Ca2 Ir1 Sr1 (space group Cmcm, #63) by PBEsol → calculated band-gap energy 0.00 eV
Ce1 Cl1 Te1, (001)-oriented film, about 8 Å thick, with S for the outermost Te by HSE06 (remark: doubtful) → calculated band-gap energy 2.40 eV
Ni1 Pd1 (space group P3m1, #156), (11-20)-oriented surface, 4.0 Å film by HSE06 → calculated band-gap energy 0.00 eV
ScGaN2 (space group C2/m), (010) surface, 4.6 Å film by HSE12s (remark: doubtful: the cell's symmetry or starting geometry may have kept it from a lower structure) → calculated band-gap energy 0.42 eV
Ir1 Rh1 W2, (110)-oriented film, about 8 Å thick, with Cu for the outermost Rh by r2SCAN → calculated band-gap energy 0.00 eV
Br1 Na1 O2 S1 (space group P21/m, #11), (010)-oriented surface, 11.0 Å film by HSE06 → calculated band-gap energy 2.44 eV
Mo1 V1 (space group Fd-3m, #227), (110)-oriented surface, 4.3 Å film by v2-sregTM → calculated band-gap energy 0.00 eV
Ag1 Cd2 Cu3 Ge2 S4 Se4 (space group C2, #5) by HSE06 → calculated band-gap energy 1.24 eV